DFT results

rhombohedral TiNaO₂ in R3m, No. 160, Co_{Ti} center, 1 out of 7 / DFT-LDA (remark: doubtful: the run may have ended in a false, metastable or unconverged electronic or spin state) / electronic DOS in a window of about ±0.4 eV centered on the Fermi energy: 0.600 states/eV per atom / net spin magnetisation per cell: 0.000 μB / maximum local spin moment: 0.000 μB